DFT results

crystal & space group & system & theory & remark & result \\
\hline
clean tungsten (110) surface & - & HfCl4 adsorbed on a full inhibitor layer of ethanethiol (bound by EtSH → C2H5S* + ½ H2; 6.1 per nm²), 1.48 nm² cell, gas at 10 Pa & transition-state theory on rev-vdW-DF2//r2SCAN+rVV10 & not checked against measurements; with estimated vibrations & log10 θ$_{eq}$ of the intact molecule at 250 °C, neglecting reactions -11.0 \\
clean Ge(001)-2x1 with its in-plane lattice constant changed by −3.0% & - & reaction AsH3(g) → AsH2* + H* (dissociative adsorption) at the two atoms of one dimer (bare Ge and bare Ge), 2.41 nm² cell & r2SCAN+rVV10 & - & zero-point vibrational contribution to the activation energy out of the adsorbed precursor state -0.09 eV; ZPE correction to the transition state energy, referenced to the separated reactants -0.03 eV; zero-point vibrational contribution to ΔE$_{ads}$ in the pre-reaction state 0.06 eV; zero-point energy correction to the reaction energy from the separated reactants to the product 0.04 eV \\
Al$_{3}$Nb & I4/mmm & substitutional ruthenium impurity at the aluminum site (Ru$_{\mathrm{Al}}$), the 4d Al site, D022 structure & RPBE + defect scattering theory & not checked against measurements; only the initial slope, as a whole at.% may add far less; may not be converged with the cell's size & isotropic average of the dilute-limit defect resistivity per at.% 332 μΩ cm per at.% \\
amorphous gallium-zinc oxide (1:5 Ga:Zn) & - & Zn atom (bonded to 4 O; 3.95 Å from the defect) at interstitial H (charge -1; as a hydroxyl; nearest metals Zn at 2.2 Å, Ga at 2.3 Å, Zn at 2.5 Å, Zn at 2.6 Å and Zn at 2.7 Å) & r²SCAN & such values missed their lab check; a learned potential made the glass; metals trap two of the electrons, and in HSE06 such forms are almost never as stable as charge +1; includes a lasting rearrangement of the glass & ⁶⁷Zn quadrupole coupling constant (C_Q) -16.7 MHz; quadrupole asymmetry parameter η 0.54 \\
diamond cubic Si & Fd-3m & Ni on Si's site, in its lowest form at each charge & HSE & the spin is unsure; a charge isn't stable at this strain & thermodynamic transition level -1/-2 above the valence band edge for -2% biaxial strain on (001), in the most stable defect orientation 1.085 eV; thermodynamic transition level -1/-2 above the valence band edge for +2% biaxial strain on (001), in the most stable defect orientation 0.978 eV \\
Pt adatom on a free-standing 1T-SnS$_{2}$ monolayer containing a single top-layer S vacancy & - & - & HSE06+rVV10 on r2SCAN+rVV10 geometries & the same calculation in r2SCAN+rVV10 missed its lab check & binding energy at the global-minimum site with respect to the free atom, positive if bound 6.42 eV; energy at the penetration transition state, referenced to the free atom -4.22 eV; energy at the most stable site relative to an adatom on the pristine sheet -1.77 eV; transition-state energy for passing through the sheet, relative to an adatom on the pristine sheet 0.42 eV \\
bilayer of MoSSe (Se-Mo-S from the bottom) on MoSSe (S-Mo-Se from the bottom) sliding from AbA BaB to AbA CbC stacking & - & sites lettered from the bottom, anions in capitals & r2SCAN+rVV10 & not checked against measurements & in-plane lattice constant held at the single-layer value 3.236 angstrom; magnitude of the electrostatic potential step across a lone MoSSe layer on this lattice 0.741 V; AbA BaB interlayer binding energy 21.86 meV/Å^2; energy barrier along the sliding pathway from the AbA BaB-stacked structure 26.24 meV per unit cell; area-normalised barrier to interlayer sliding from AbA BaB stacking 2.895 meV/Å^2; sliding barrier height (initial stacking AbA CbC) 2.53 meV per unit cell \\
clean Si0.75Ge0.25(001)-2×1 & - & band of the Si-Si stretch of SiH bonded to two Cl and Si (mixed with the motion of the slab's own bonds; symmetric Si-Cl stretch of Cl bonded to Si; one mode per cell) at the reacting site after the step SiH2Cl2(g) → SiHCl2* + H* (at the two atoms of one dimer (bare Si and bare Si)), 2.4 nm² cell & GGA-PBEsol & not checked against measurements; the product may have lower forms & I$_{IR}$ per cell (E ⊥ surface) 4.6 km/mol \\
a-InGaZnO$_{4}$ at a low density of 5.24 g/cm³ & - & Zn atom (neighbours O at 1.93, 2.03 and 2.05 Å; H at 1.69 Å; nearest metal Zn at 3.06 Å; 1.69 Å from the defect) at interstitial H (charge -1; as H on metal; nearest metals Zn at 1.7 Å, Zn at 1.8 Å, In at 3.1 Å, In at 3.4 Å and Zn at 3.7 Å) & LAK on r2SCAN geometries & such values missed their lab check; a learned potential made the glass; the structure isn't a minimum in HSE06; usually not the lowest form at this charge; includes a lasting rearrangement of the glass & ⁶⁷Zn quadrupole coupling constant (C_Q) -19.5 MHz; quadrupole asymmetry parameter η 0.59 \\
silicon substituting for nickel at the Σ7 (321)[$\bar{1}$11] symmetric tilt grain boundary in CsCl-type NiAl & - & one solute atom per 0.92 nm² & GGA-PBEsol & not checked against measurements & change in ideal work of separation per segregant atom, Rice-Wang thermodynamic model, segregant at its most favourable site on either fracture surface (negative if embrittling) -0.45 eV \\
gas-phase dissociation MgCp(SMe) → Mg(SMe) + Cp & - & - & ωB97M-V//ωB97X-D3(BJ) & not checked against measurements & BDE at 0 K 3.61 eV \\
Co(iPr-amd) adsorbed on Si-terminated CoSi2(111) & - & iPr-amd: N,N'-diisopropylacetamidinate & RPBE//rev-vdW-DF2 & the same calculation in rev-vdW-DF2 missed its lab check & formation energy relative to Co(s), CH$_{4}$(g), NH$_{3}$(g) and H$_{2}$(g) 7.58 eV \\
2H-MoSe2 & P63/mmc & interstitial Ru & DD-RSH-CAM & a lower state may be missing; less sure for a partly filled d or f shell; a charge may not be stable; this method missed its lab check & (-/0) charge transition level above the VBM 1.01 eV; (-/0) charge transition level below the CBM 0.37 eV; (2-/-) charge transition level above the VBM 1.22 eV; (2-/-) charge transition level below the CBM 0.16 eV \\
hcp Ru(0001) / 7 atomic planes of bcc Ta(110) / hcp Ru(0001) junction & - & listed from the bottom up, matched at 11:9:11 surface cells, strained by up to 0.1%, each crystal's close-packed rows turned from the last one's by 5° then 5° & r²SCAN & an idealized interface & vertical distance between the facing atomic planes of Ta and the Ru below it 2.28 angstrom; shortest Ru–Ta bond length between the bottom Ru and the Ta film 2.57 angstrom \\
w-Al$_{0.67}$Sc$_{0.33}$N with Be at 12.5% of the metal sites and charge-balancing vacancies at 4.17% of the N sites & - & stress-free, one quasi-random Al26Sc16Be6N46 cell & r2SCAN+rVV10 & - & mass density ρ 3.259 g/cm^3; effective IR-active phonon frequency for E ⊥ c 599 cm⁻¹; ω$_{eff}$,∥ of the polar phonons (∥ c) 441 cm⁻¹ \\
4H-SiC & - & substitutional copper impurity at the silicon site (Cu$_{\mathrm{Si}}$), 4H polytype, charge -1, spin 1, on the hexagonal site of Si, about C3v symmetry, nucleus: Cu with 4 C at 2.00 to 2.03 Å, part of the defect and with the most spin & r2SCAN on HSE06 geometries & transition-metal guests' couplings missed their lab check; not fully relaxed; much of the isotropic part may be the PAW potential's error; the orbital term is left out, and may be large & isotropic hyperfine coupling constant a$_{iso}$ for ⁶³Cu -122 MHz \\